Computed values

Task: estimate the r²SCAN-L result for gamma-Mg₂GeO₄ (+3.6% axial strain in the [001] direction).
Answer: energy relative to the unstrained cell 7.267 meV/atom and uniaxial stress, positive in tension 7.539 GPa

Task: estimate the GGA-PBEsol result for Ir2 La2 Ni1 (space group Immm, #71) ((001) plane strained biaxially by +4.5%).
Answer: lowest optical phonon at the zone centre (negative if imaginary) 60.41 cm⁻¹

Task: estimate the GGA-PBEsol result for Pb6ZnS2Se5 (space group R3m).
Answer: volume 33.2 Å³/atom

Task: estimate the TASK result for Ba1 N2 Ti1 (space group P4/nmm, #129) (remark: doubtful).
Answer: mean electron effective mass 0.32 m_e